Computed values

SiMe3(NMe2) adsorbed on dried amorphous SiO2, with strained, exposed Si and 1.4 free OH per nm², coverage 0.69 per nm², intact
functional: RPA@PBEsol//r²SCAN+rVV10
remark: not checked against measurements; one small patch, and a learned potential made the glass; the surface is metastable, as it has a lower form
adsorption energy (negative if bound): -1.67 eV

Si–Si bond oxidation by H<sub>2</sub>O<sub>2</sub> in the presence of HCl in water (SiH<sub>2</sub>(SiH<sub>3</sub>)-SiH<sub>3</sub> cluster model of Si), 3 extra explicit H2O, preassociated etchant at 1 mol/L, concerted oxidation
functional: ωB97M-V/SMD//B3LYP-D4
remark: this method missed its lab check
electronic energy of the reactant complex relative to the separated reactants: -22.2 kJ/mol
electronic energy of the transition state relative to the separated reactants (2 Si-O bonds form, Si-Si breaks, O-O breaks and H transfer): 93.6 kJ/mol
electronic energy of the product complex relative to the separated reactants: -529.9 kJ/mol

low-density a-InGaZnO<sub>4</sub> model with ρ = 5.24 g·cm⁻³, O atom (bonded to 3 In; 3.64 Å from the defect) at an O vacancy (charge 0; the missing O was bonded to 1 In, 1 Ga and 2 Zn; nearest metals Ga at 1.5 Å, In at 1.9 Å, Zn at 2.4 Å, Zn at 2.5 Å and Zn at 3.6 Å)
functional: DFT (r2SCAN)
remark: such values missed their lab check; a learned potential made the glass
quadrupole coupling C_Q of ¹⁷O: 5.98 MHz
field-gradient asymmetry η: 0.50

NiZr<sub>2</sub>As<sub>2</sub> [#194], r2SCAN lattice parameters and atomic positions
functional: r²SCAN+SOC + Boltzmann transport with a constant mean free path
remark: not checked against measurements
transverse orbital magnetoresistance Δρ/ρ (averaged over three axes, with field times mean free path at 100 T nm): 3.0 %
transverse orbital magnetoresistance Δρ/ρ (averaged over three axes, with field times mean free path at 1000 T nm): 110 %
longitudinal orbital magnetoresistance Δρ/ρ (averaged over three axes, with field times mean free path at 100 T nm): 1.0 %
longitudinal orbital magnetoresistance Δρ/ρ (averaged over three axes, with field times mean free path at 1000 T nm): 18 %

gaseous RhCl(CO)⁺, doublet, cation of: carbonylchlororhodium
functional: ωB97M-V//ωB97X-D3(BJ)
electronic energy of the quartet relative to the doublet: 0.33 eV

fcc Rh(111)/CsCl-type RuSi(110) interface, ordered bottom → top, 15:8 lateral supercell, strained ≤1.1%, close-packed directions in parallel
functional: PBEsol + Landauer transport
remark: the same calculation in r2SCAN missed its lab check on sharp joins of pure metals; an idealized interface
specific resistance: 3.18 fΩ m²
mean electron reflection probability (incident from the lower Rh): 90.1 %
mean electron reflection probability (incident from the upper RuSi): 47.7 %
Landauer conductance per area: 0.2166 ×10¹⁵ S/m²

surface reaction CH<sub>3</sub>CH(CH)NC(CH<sub>3</sub>)NCH(CH<sub>3</sub>)CH<sub>3</sub>_ads → CH<sub>3</sub>CH(CH)NC(CH<sub>3</sub>)NCH(CH<sub>2</sub>)CH<sub>3</sub>_ads + H_ads on single-crystal Co(0001)
functional: harmonic transition-state theory on r²SCAN+rVV10//rev-vdW-DF2
remark: the same calculation in rev-vdW-DF2 missed its lab check on barriers; its magnetic state may differ from rev-vdW-DF2's
log10 of the forward rate constant in s⁻¹ (200 °C): 4.6
log10 of the forward rate constant in s⁻¹ (300 °C): 6.0
log10 of the forward rate constant in s⁻¹ (400 °C): 7.0
log10 of the backward rate constant in s⁻¹ (300 °C, per site at unit coverages): 4.7

an O vacancy near the interface of monoclinic HfO2(001) on amorphous SiO2, 1.7 Å into the monoclinic HfO2 from interface 2, at a site bonded to 3 Hf
functional: hybrid DFT (HSE06)
remark: one site in one model; this method missed its lab check
vertical level above valence band of monoclinic HfO2 (charge +1 to 0): 5.24 eV
relaxation energy after the vertical transition (charge +1 to 0): 1.10 eV
vertical level above valence band of monoclinic HfO2 (charge 0 to +1): 2.99 eV
relaxation energy after the vertical transition (charge 0 to +1): 1.15 eV
mass-weighted displacement ΔQ between the charge states (+1/0): 3.6 amu^½ Å

the gas-phase reaction Zr(NHtBu)(NMe2)3 → Zr(NH2)(NMe2)3 + Me2C=CH2
functional: r²SCAN-D4//PBE0-D3(BJ)
remark: not checked against measurements
reaction enthalpy at 298 K: 69.1 kJ/mol

an isolated pair of neutral Li and Te atoms, lowest electronic state found, classical scattering by the repulsive part of the potential, Li striking Te at rest, by laboratory energy
functional: scalar-relativistic r²SCAN
remark: not checked against measurements
nuclear stopping cross section (at 105 eV): 23.4 eV Å²
nuclear stopping cross section (at 316 eV): 37.2 eV Å²
nuclear stopping cross section (at 1054 eV): 51.7 eV Å²
nuclear stopping cross section (at 3163 eV): 61.7 eV Å²

the reaction MoF2* + H* → MoF* + HF* on Si-terminated tetragonal MoSi2(112)
functional: r²SCAN+rVV10//rev-vdW-DF2
remark: the same calculation in rev-vdW-DF2 missed its lab check; the surface itself rearranges
activation barrier from the separately adsorbed reactants: 0.52 eV

amorphous Si3N4 with 4.3 NH2 and 4.3 NH per nm², carrying the product of Mo(PhEt)2 → Mo(PhEt)* + PhEt, H2 adsorbed, 1.16 nm² cell
functional: transition-state theory on optB88-vdW//r²SCAN+rVV10
remark: not checked against measurements; one patch of a glass that a learned potential made; the precursor's own reaction is doubtful; the slab has a lower form
log10 of the rate constant of molecular desorption in s⁻¹ (150 °C): 12.6
log10 of the rate constant of molecular desorption in s⁻¹ (250 °C): 12.7
log10 of the rate constant of molecular desorption in s⁻¹ (350 °C): 12.8
log10 of the rate constant of molecular desorption in s⁻¹ (450 °C): 12.8

aqueous half-reaction [RuO3(OH)(H2O)]⁻ + H2O + 2 H⁺ + 2 e⁻ ⇌ [Ru(OH)5(H2O)]⁻
functional: r²SCAN-D4/SMD//B3LYP-D4 with 12 explicit outer waters
remark: the method's mean absolute error on like measurements is 0.30 V
standard reduction potential vs SHE: 0.76 V

aqueous H<sub>2</sub>O<sub>2</sub> + Ti(OH)<sub>3</sub>(NHTi(OH)<sub>3</sub>) reaction that gives Ti(OH)<sub>3</sub>(OOH) + Ti(OH)<sub>3</sub>(NH<sub>2</sub>), pure water as a continuum only, non-dissociated solutes at 1 mol/L
functional: ωB97M-V/SMD//B3LYP-D4
remark: checked against only a few measurements
Gibbs energy of reaction at 25 °C: -76.8 kJ/mol
electronic energy of reaction: -67.2 kJ/mol

corundum (alumina), antimony substituting for aluminum, net magnetization 1 μB (q = -3), 0 μB (q = -4), metastable geometry for q = -3
functional: DFT (r2SCAN)
remark: one charge is never the lowest (negative U); an unsure charge correction; such energies were too low in their lab check
vertical photoionization energy (electron release from charge -4): 2.07 eV
vertical emission energy if radiative (hole capture at charge -4): 5.08 eV

AlH(N(CH<sub>3</sub>)<sub>3</sub>)/RuAl(100) (Al-terminated)
functional: rev-vdW-DF2
net Bader charge on the adsorbate: -0.40 e
work function change on adsorption (one adsorbate per 1.07 nm²): -0.90 eV
highest harmonic wavenumber of the adsorbate: 3036 cm-1